Simulation summary

At the r2SCAN+SOC level, Pt4AlGa3Ge4 in P-43m shows a mean density of states in a window of roughly ±0.4 eV centred on E_F of 0.276 states/eV per atom and an excess enthalpy over a mechanical mixture of F-43m PtAlGe and F-43m PtGaGe of -0.330 meV atom⁻¹. At the vdW-DF-cx level, Pd7PtIn4 in P-1 shows a mean density of states in a window of roughly ±0.4 eV centred on E_F of 0.343 states/eV per atom. According to HISS, hexagonal Ti3C2V in P6_3/mmc, #194 has a mean density of states in a window of roughly ±0.4 eV centred on E_F of 0.409 states/eV per atom. According to LDA, WPt3S8 in P-3m1 (remark: doubtful: it relaxed to a cell whose proportions differ from the given one's by over 8%) has a mean density of states in a window of roughly ±0.4 eV centred on E_F of 0.218 states/eV per atom. According to r2SCAN, hexagonal tantalum titanium aluminum boride (TaTi2AlB8) in P6/mmm, #191 has a mean density of states in a window of roughly ±0.4 eV centred on E_F of 0.201 states/eV per atom. According to r2SCAN, monoclinic cadmium mercury oxide (Cd5HgO6) in C2/m, #12 (remark: doubtful) has a mean density of states in a window of roughly ±0.4 eV centred on E_F of 0.244 states/eV per atom. At the HSE06 level, monoclinic Lu6As2PSb3 in C2/m, #12 shows a mean density of states in a window of roughly ±0.4 eV centred on E_F of 0.107 states/eV per atom. According to AM05, rhombohedral intermetallic Ni6In5Sn in R32, #155 has a mean density of states in a window of roughly ±0.4 eV centred on E_F of 0.546 states/eV per atom. At the M06-SX level, rock-salt SnP in Fm-3m, #225 (remark: doubtful) shows a mean density of states in a window of roughly ±0.4 eV centred on E_F of 0.238 states/eV per atom. At the BEEF-vdW level, trigonal Ga2Al4N5P in P3m1, #156 shows a mean density of states in a window of roughly ±0.4 eV centred on E_F of 0.047 states/eV per atom. According to HSE06, CaMgSn in Pnma has a mean density of states in a window of roughly ±0.4 eV centred on E_F of 0.091 states/eV per atom. According to r2SCAN+SOC, tetragonal hafnium zirconium niobium nitride (HfZr3Nb4N4) in I4mm, #107 has a mean density of states in a window of roughly ±0.4 eV centred on E_F of 0.462 states/eV per atom. At the HSE06 level, trigonal Ba2SrZrAl2O9 in P-3m1, #164 shows a mean density of states in a window of roughly ±0.4 eV centred on E_F of 0.480 states/eV per atom, a Γ-point frequency of the computational cell's topmost phonon branch of 743.6 cm-1 and an excess enthalpy over a mechanical mixture of P-3m1 Sr3ZrAl2O9 and P-3m1 Ba3ZrAl2O9 of 0.633 meV atom⁻¹. At the r2SCAN level, Nb8AlGaGe2 in P422 shows a mean density of states in a window of roughly ±0.4 eV centred on E_F of 0.675 states/eV per atom and a Γ-point frequency of the computational cell's topmost phonon branch of 394.2 cm-1. According to PBEsol+D3(BJ), monoclinic Mg6Ga3Si2Ge in C2, #5 has a mean density of states in a window of roughly ±0.4 eV centred on E_F of 0.228 states/eV per atom. At the r2SCAN-L level, trigonal intermetallic Sc3LaAl8 in P3m1, #156 shows a mean density of states in a window of roughly ±0.4 eV centred on E_F of 0.598 states/eV per atom. At the HISS level, Hf6CNO in P312 shows a mean density of states in a window of roughly ±0.4 eV centred on E_F of 0.489 states/eV per atom and an excess enthalpy over a mechanical mixture of P-31m Hf6N2O and P-31m Hf6C2O of 0.538 meV atom⁻¹. At the vdW-DF level, monoclinic zirconium hafnium niobium selenide (Zr2HfNbSe8) in C2/m, #12 shows a mean density of states in a window of roughly ±0.4 eV centred on E_F of 0.394 states/eV per atom. At the OFR2 level, Pt8AgAu in P2/m shows a mean density of states in a window of roughly ±0.4 eV centred on E_F of 1.214 states/eV per atom and an excess enthalpy over a mechanical mixture of R-3m Pt4Ag and R-3m Pt4Au of -6.717 meV atom⁻¹. At the WC level, monoclinic intermetallic SrCaCuAl in Cm, #8 shows a mean density of states in a window of roughly ±0.4 eV centred on E_F of 0.800 states/eV per atom. According to r2SCAN+SOC, monoclinic Ge4Si3C in Pm, #6 has a mean density of states in a window of roughly ±0.4 eV centred on E_F of 0.113 states/eV per atom. At the PBEsol level, rhombohedral calcium magnesium germanide (CaMg3Ge8) in R-3m, #166 shows a mean density of states in a window of roughly ±0.4 eV centred on E_F of 0.236 states/eV per atom, a shear modulus (VRH average) of 29.39 GPa, a VRH Young's modulus of 74.84 GPa, an elastic modulus C11 of 105.2 GPa, an elastic modulus C12 of 30.00 GPa and an elastic modulus C13 of 34.95 GPa. According to r2SCAN, orthorhombic RbSi2N2I3 in Pmmn, #59 (constrained to the RbC2N2I3 lattice) has a mean density of states in a window of roughly ±0.4 eV centred on E_F of 0.460 states/eV per atom. According to PBEsol, trigonal zirconium tungsten nitride (ZrW5N6) in P-3m1, #164 has a mean density of states in a window of roughly ±0.4 eV centred on E_F of 0.580 states/eV per atom.